DFT results

According to DFT-r2SCAN, Ta3B2 in P4/mbm has an energy width of the hyperbolic regime of 0.00 eV, a chroma √(a*² + b*²) of 2, a CIELAB L* of 77, a color coordinate a* of 0.00, a CIE b* of 2 and a minimum ħω_p over polarizations of 4.32 eV.

According to DFT-r2SCAN, RuIrO₄ in Cmmm has a bulk elastic modulus of 285 GPa.